First-principles data

[PBEsol] M'-YTaO4 (P2/c), (010) surface, 10.8 Å film: electron affinity = 3.5 eV
[PBE0@PBE] Sb2Se2Te (R3m), sheet, 2 layers (remark: doubtful): electron affinity = 4.7 eV
[BLYP] GeSi2 (C2/c), (001) facet, 16.2 Å film, hydrogen-capped: electron affinity = 3.5 eV
[HSE06] BiSb3Se3Te3, neutral Se vacancy (next to 2 Bi and 4 Sb) in a sheet, 20-atom cell (remark: doubtful): electron affinity = 4.0 eV